O3-NaCrO2 in R-3m was studied in r2SCAN+U and HSE06, where its electronic dielectric constant equals 3.80, its phonon contribution to the static permittivity equals 4.55, its refractive index equals 1.95, its n_max − n_min equals 0.334, its sub-bandgap reflectance equals 0.104 and its electronic polarizability volume equals 4.68 Å³ per formula unit.
cubic perovskite CsCaF3 in Pm-3m was studied in r²SCAN, where its electronic dielectric constant equals 2.27, its phonon contribution to the static permittivity equals 5.84, its refractive index equals 1.51, its n_max − n_min equals 0.000, its sub-bandgap reflectance equals 0.041 and its electronic polarizability volume equals 6.55 Å³ per formula unit.
Within r2SCAN and r2SCAN+rVV10, Nb(S2)(P2S6) in Cmce is found to have an electronic dielectric constant of 4.77, a phonon contribution to the static permittivity of 1.19, a refractive index of 2.18, a n_max − n_min of 0.497, a sub-bandgap reflectance of 0.138 and an electronic polarizability volume of 37.3 Å³ per formula unit.
AgRuO3 in R-3c was studied in r2SCAN and HSE06, where its electronic dielectric constant equals 8.96, its refractive index equals 2.99, its n_max − n_min equals 0.691, its sub-bandgap reflectance equals 0.249, its electronic polarizability volume equals 11.0 Å³ per formula unit and its highest polar longitudinal optical phonon frequency equals 673 1/cm.
AuLa₃O₆ in P2/m, monoclinic was studied in HSE, where its electronic dielectric constant equals 4.46, its refractive index equals 2.11, its n_max − n_min equals 0.246, its sub-bandgap reflectance equals 0.128 and its electronic polarizability volume equals 19.9 Å³ per formula unit.
Within r²SCAN, Ga₃InN₄ in Cm, monoclinic is found to have an electronic dielectric constant of 6.02, a phonon contribution to the static permittivity of 4.85, a refractive index of 2.45, a n_max − n_min of 0.048, a sub-bandgap reflectance of 0.177 and an electronic polarizability volume of 14.8 Å³ per formula unit.
alpha-manganese(IV) fluoride was studied in HSE, where its electronic dielectric constant equals 2.71, its refractive index equals 1.65, its n_max − n_min equals 0.094, its sub-bandgap reflectance equals 0.059 and its electronic polarizability volume equals 5.21 Å³ per formula unit.
Within HSE, Y(BH₄)₃ (yttrium tetrahydroborate) in Fm3̄c, cubic is found to have an electronic dielectric constant of 2.64, a refractive index of 1.62, a n_max − n_min of 0.000, a sub-bandgap reflectance of 0.056 and an electronic polarizability volume of 14.0 Å³ per formula unit.
When Si (Fd-3m) is measured, the refractive index is 3.49 (at 1350 nm). When Si (phase not stated) is measured, the electronic permittivity is 12 (below interband, above phonon frequencies). Si (elemental silicon) in I4̄3m, cubic was studied in r²SCAN, where its electronic dielectric constant equals 10.9, its phonon contribution to the static permittivity equals 0.07, its refractive index equals 3.30, its n_max − n_min equals 0.000, its sub-bandgap reflectance equals 0.286 and its electronic polarizability volume equals 4.05 Å³ per formula unit.
Within r2SCAN+U and HSE06, Rb2Co(H2P2O7)2·2H2O in P-1 is found to have an electronic dielectric constant of 2.28, a phonon contribution to the static permittivity of 3.14, a refractive index of 1.51, a n_max − n_min of 0.032, a sub-bandgap reflectance of 0.041 and an electronic polarizability volume of 26.5 Å³ per formula unit.
Within HSE, VNaTeO₅ in P2₁/c, monoclinic is found to have an electronic dielectric constant of 3.71, a refractive index of 1.93, a n_max − n_min of 0.178, a sub-bandgap reflectance of 0.100 and an electronic polarizability volume of 12.5 Å³ per formula unit.
Na3SbO3 in I-43m was studied in HSE, where its electronic dielectric constant equals 3.10, its refractive index equals 1.76, its n_max − n_min equals 0.000, its sub-bandgap reflectance equals 0.076 and its electronic polarizability volume equals 10.4 Å³ per formula unit.